With optB88-vdW, we obtain for θ-TaN (under +2.25% shear between [1-100] and [11-20]) a calculated band gap of 0.00 eV. In the lab, unstrained TaN (ε, hexagonal, P-62m) shows a band gap of 0 eV (a metal, no gap).